Simulation summary

HSE06 on r2SCAN geometries run on a-InGaZnO4 at a low density of 5.53 g/cm³, O atom (bonded to 2 In, 1 Ga and 1 Zn; 3.25 Å from the defect) at an O vacancy holding two H (charge 0; as two H on metals; the missing O was bonded to 1 In, 1 Ga and 1 Zn; nearest metals Zn at 2.6 Å, In at 2.6 Å, Ga at 2.7 Å, Zn at 2.9 Å and Zn at 3.2 Å) (remark: such values missed their lab check; a learned potential made the glass) finished: quadrupole coupling C_Q of ¹⁷O = -2.76 MHz
transition-state theory on ωB97M-V//r2SCAN+rVV10 with a CCSD(T) cluster correction run on unrelaxed (coherent) Si0.5Ge0.5(001)-(2×1) layer with the in-plane lattice of Si, −2.0% strain, H-terminated surface, reaction Ge2H6(g) + H* → GeH3* + GeH4(g) (exchange with a surface group; the molecule's Ge atom gives one of its own H atoms to the leaving group, and takes the surface's) at a surface Si atom, 2.36 nm² supercell (remark: not checked against measurements; a lower path may exist; one random arrangement of the alloy) finished: log10 of the rate constant of crossing the barrier in s⁻¹ (from the adsorbed state, 800 °C) = 4.4, log10 of the rate constant of crossing the barrier in s⁻¹ (from the adsorbed state, 1000 °C) = 5.8
HISS run on interstitial H in amorphous In-Ga-Zn oxide (In:Ga:Zn = 5:1:6) (remark: a learned potential made the glass; not checked against measurements; leaves out levels buried in the valence band; some of its traps are shallow in r2SCAN, and may ionise in a larger cell) finished: standard deviation over sites of the filled Kohn-Sham defect level (charge -1, as a hydroxyl beside two trapped electrons) = 0.39 eV
transition-state theory on optB88-vdW//r2SCAN+rVV10 run on methylated a-SiO2 representing SiOCH, with surface densities of 2.8 nm⁻² for Si-CH3 and 1.4 nm⁻² for OH, reaction O-[C4H12NSi]* + Ru(dmpd)2 → O-Ru(dmpd)* + [C4H12NSi]dmpd (Ru(dmpd)2 = bis(2,4-dimethylpentadienyl)ruthenium) at a full inhibitor layer of bis(dimethylamino)dimethylsilane (bound by SiMe2(NMe2)2 + H* → SiC4H12N* + C2H7N; 0.7 per nm²), A = 1.45 nm², P = 10 Pa (remark: not checked against measurements; from a constrained structure, not a true saddle; one patch of a glass that a learned potential made; the slab may have a lower form; with estimated vibrations) finished: log10 of the rate constant of the reaction from the adsorbed state in s⁻¹ (250 °C) = -30.4
ωB97M-V//r2SCAN+rVV10 run on five-coordinate site of ScF3(100), ligand transfer F* + BCl3 → Cl* + BFCl2, which hands Cl to a top Sc atom (originally bonded to 5 F), 1.62 nm² supercell (remark: r2SCAN+rVV10 missed its lab check on barriers; a higher saddle may lie on the way; a lower path may exist; the saddle covers only part of the step) finished: reverse barrier (from the adsorbed products) = 0.89 eV
r2SCAN run on amorphous In-Ga-Zn-O (In:Ga:Zn = 1:1:2), O atom (bonded to 1 In, 1 Ga and 2 Zn; 3.00 Å from the defect) at an O vacancy (charge +2; the missing O was bonded to 1 In, 1 Ga and 2 Zn; nearest metals Zn at 2.4 Å, In at 2.5 Å, Zn at 2.7 Å, Zn at 2.9 Å and Ga at 3.0 Å) (remark: not checked against measurements; a learned potential made the glass; includes a lasting rearrangement of the glass; without the cell's charged background, about 0.2 eV higher per unit of positive charge; with the core hole its sign may differ) finished: initial-state O 1s binding-energy shift (relative to its element's mean in the defect-free film) = -0.27 eV, initial-state O 1s binding-energy shift (relative to the same atom without the defect) = 0.45 eV
r2SCAN run on a-InZnO (In:Zn = 2:1), O atom (bonded to 2 In and 2 Zn; 3.64 Å from the defect) at an O vacancy (charge 0; the missing O was bonded to 3 In and 1 Zn; nearest metals In at 1.7 Å, Zn at 1.8 Å, In at 2.2 Å, In at 3.0 Å and In at 3.3 Å) (remark: such values missed their lab check; a learned potential made the glass; it may ionize in a larger cell) finished: quadrupole coupling C_Q of ¹⁷O = 1.95 MHz, field-gradient asymmetry η = 0.76
r2SCAN run on Ru substituting for Ir in amorphous Ir45Ta55, averaged over the different sites (remark: a learned potential made the glass) finished: Bader charge of Ru = -0.76 e, Bader volume of Ru = 16.8 Å³, magnetic moment of Ru = 0.0 μB, distance from Ru to its nearest atom = 2.59 Å
PBEsol run on t-HfO2 (space group P42/nmc) with 6.25% Ce placed in adjacent cation planes in turn, the planes perpendicular to b of the polar phase, Hf30Ce2O64 cell at its equilibrium lattice parameters (remark: the same calculation in r2SCAN+rVV10 missed its lab check; functionals disagree widely) finished: mean static permittivity (at fixed strain) = 79.0, lowest principal static permittivity (at fixed strain) = 19.7, middle principal static permittivity (at fixed strain) = 104.5, highest principal static permittivity (at fixed strain) = 112.9
optB88-vdW//rev-vdW-DF2 run on *CH2NH2 → *CH2NH + *H over Mo(321) (remark: the same calculation in rev-vdW-DF2 missed its lab check) finished: activation barrier from the adsorbed reactant = 1.06 eV
r2SCAN+rVV10 run on non-defect Si–Si bond near the interface of Si(001) covered by Si4O5N2, 1.0 Å into the Si from interface 1, total charge 0, reaction: Si-Si + H2O → Si-OH + H-Si (remark: one path at one site in one model; not checked against measurements) finished: energy of the initial state relative to the neutral site alone and H2O in the gas = -0.63 eV, energy of the transition state relative to the neutral site alone and H2O in the gas = 1.43 eV, energy of the final state relative to the neutral site alone and H2O in the gas = -0.39 eV
r2SCAN run on wurtzite AlN, zirconium substitutional on aluminum complexed with interstitial hydrogen, lowest-energy configuration for each charge state (remark: not checked against measurements) finished: transition level above valence band (0/-1) = 4.57 eV, pressure coefficient of the transition level's height above the valence band (0/-1) = 11 meV/GPa, pressure coefficient of the transition level's depth below the conduction band (0/-1) = 31 meV/GPa
HSE06 on r2SCAN+rVV10 geometries run on Pbca HfO2 doped with 3.12% Ca on the cation sublattice, with 1.56% charge-compensating plus 1.56% uncompensated vacancies on the O sublattice, stress-free, Hf31CaO62 SQS supercell, one configuration (remark: not checked against measurements) finished: highest filled level relative to the polar Pca21 phase's (aligned at the anions) = -0.02 eV, lowest empty level relative to the polar Pca21 phase's (aligned at the anions) = 0.02 eV
DD-PBE0 on HSE06 geometries run on baddeleyite-type HfO2, sulfur substitutional on oxygen, charge -1, spin 1/2, on the O site with 3 Hf at a mean 2.08 Å, about C1 symmetry, nucleus: Hf with 7 O at 2.05 to 2.24 Å, 3.31 Å from the atom with the most spin (remark: hardly checked against measurements for such a metal; the orbital term is left out, and may be large; the isotropic part lacks core polarization) finished: isotropic ¹⁷⁷Hf hyperfine coupling a = 9.37 MHz, axial ¹⁷⁷Hf hyperfine coupling b (A∥ = a + 2b) = -0.62 MHz
transition-state theory on optB88-vdW//r2SCAN+rVV10 run on bare TiN(100), reaction hexyne → C6H10* (in which its C bonds to the surface's N; hexyne = 3-hexyne), 1.16 nm² cell, gas at 10 Pa (remark: r2SCAN+rVV10 missed its lab check on sticking probabilities; the product can fall back, so it assumes a further step that takes 1 s; with estimated vibrations) finished: log10 of the net rate per site in s⁻¹, ignoring competing reactions (150 °C) = -3.9, log10 of the net rate per site in s⁻¹, ignoring competing reactions (250 °C) = -5.7, log10 of the net rate per site in s⁻¹, ignoring competing reactions (350 °C) = -6.9, log10 of the net rate per site in s⁻¹, ignoring competing reactions (450 °C) = -7.7
r2SCAN+rVV10 run on gallium-doped AlN, rocksalt phase, doping level 83.3% of cation sites, stress-free, Ga40Al8N48 SQS supercell, one configuration finished: effective coordination number of Ga = 6.0, mean bond length of Ga = 2.098 Å, effective coordination number of Al = 6.0, mean bond length of Al = 2.057 Å, effective coordination number of N = 6.0, mean bond length of N = 2.090 Å